Computed values

According to DFT (PBEsol), a neutral Ga vacancy (V<sub>Ga</sub>) in alpha-Ga<sub>2</sub>O<sub>3</sub> (40-atom supercell) has a total magnetization of the cell of 3 μB and a maximum spin magnetic moment on a single atom of 0.386 μB.